Simulation summary

crystal, symmetry, case, method, remark, result
monoclinic NaOH, P21/m, "(010) surface, 6.7 Å film", HSE06@PBE, -, calculated energy band gap 4.25 eV
intermetallic PdNi, "P-6m2, hexagonal", -, EAM (force field), -, B0 152 GPa
Ru2PtCoAl2, P4mm, "(110) surface, 4.1 Å film", PBE, -, average distance from each atom to its closest neighbor 2.442 Å; film thickness (nucleus to nucleus) 2.389 Å; minimum nearest-neighbour distance 2.341 Å
copper tungsten sulfide (Cu2WS4), -, "arsenic at the sulfur position (As_S) in a sheet, with 12.5% arsenic", HSE03, doubtful, electron affinity 5.35 eV
YInAlGaO6, R3, -, SevenNet-l3i5+D3(BJ) (machine-learned potential), -, ΔE_mix vs. R3 YInGa2O6 and R3 YInAl2O6 -0.619 meV atom⁻¹
SnSb2Te4, "R-3m, rhombohedral", "2D sheet, 1 layer thick", r2SCAN+rVV10, -, electron affinity 4.18 eV
scandium magnesium oxide (Sc2MgO4), "Fd-3m, cubic", "neutral magnesium monovacancy (V_Mg), 28-atom supercell", PBEsol, -, average outward movement of the atoms coordinating the defect site 0.177 Å; max. displacement of host atoms 0.178 Å
WSiC2, P3m1, "(11-20) surface, 4.6 Å film", PBEsol, -, γ_surf 2.25 J/m2
ordered Cs3.5Rb0.5PbCl6, "R32, rhombohedral", -, PET-MAD-S 1.6+D3(BJ) (machine-learned potential), -, isotropic shear modulus μ (Hill approximation) 8.88 GPa; polycrystalline Young's modulus (Hill) 22.50 GPa; maximum phonon frequency at Γ (simulation cell) 204.7 cm^-1; ΔE_mix vs. R-3c Cs4PbCl6 and R-3c Rb4PbCl6 -3.547 meV atom⁻¹; Poisson's ratio from the Hill-averaged bulk and shear moduli 0.266; aggregate compressional wave velocity VP 2.708 km/s
ordered Cd0.8Hg0.2S, "R3m, rhombohedral", -, PBEsol, -, C13 44.29 GPa; C33 95.38 GPa; C44 14.78 GPa; Poisson's ratio from the Hill-averaged bulk and shear moduli 0.373; aggregate compressional wave velocity VP 3.954 km/s; isotropic aggregate VS 1.782 km/s
ordered Ga0.5Al0.5As(100) slab, "Pmn21, orthorhombic", 6.0 Å thick film, SevenNet-l3i5 (machine-learned potential), -, γ_surf 0.64 J/m2
C3GeSi6, "Cm, monoclinic", "gallium at the carbon position (Ga_C) (site 1 of 3), 1 of 9 replaced", PBEsol, -, D(E) averaged from about 0.4 eV below to about 0.4 eV above EF 0.158 states/eV per atom